GaAlPAs (R3m), +1% (112̄0) biaxial strain, out-of-plane dimension fixed / DFT-PBEsol / mean nearest-neighbor separation 2.401 Å / d_min(Ga–first shell) 2.381 Å / maximum distance from Ga to its first-shell neighbors 2.447 Å
ordered Pt₂Ge₀.₅Si₀.₅ (P6̄m2), lattice parameters set to Ni₄GeSi values / DFT-PBEsol / mean nearest-neighbor separation 2.331 Å / Pt-site bond distance averaged over the first neighbor shell 2.529 Å
WS₂ (P6₃/mmc), +2% [112̄0] uniaxial strain, lateral dimensions fixed / PBE+D3(BJ) / mean nearest-neighbor separation 2.405 Å / d_min(W–first shell) 2.405 Å / maximum distance from W to its first-shell neighbors 2.419 Å
Ru₃AuAlB₇ (Pm), +2% (001) biaxial strain, out-of-plane dimension fixed / DFT-PBEsol / mean nearest-neighbor separation 2.000 Å / d_min(B–first shell) 1.775 Å / maximum distance from B to its first-shell neighbors 2.258 Å
VTa3P4 (Pmm2), on the lattice of VMo3P4 / DFT-PBE / mean nearest-neighbor separation 2.412 Å / average distance from the Ta site to its 6 nearest neighbors 2.468 Å
BeHg₂Zn (P2₁), -1.5% [001] uniaxial strain, lateral dimensions fixed / DFT-PBEsol / mean nearest-neighbor separation 2.426 Å / d_min(Be–first shell) 2.356 Å / maximum distance from Be to its first-shell neighbors 2.563 Å
MgSeO (R3), on the lattice of MgTeO / DFT-PBE / mean nearest-neighbor separation 2.033 Å / Se-site bond distance averaged over the first neighbor shell 1.955 Å
SnSb₂Te₄, two-dimensional crystal, +3% in-plane biaxial strain / DFT-PBEsol / mean nearest-neighbor separation 3.066 Å / out-of-plane distance between the outermost atoms 10.68 Å / d_min(Sn–first shell) 3.140 Å / maximum distance from Sn to its first-shell neighbors 3.140 Å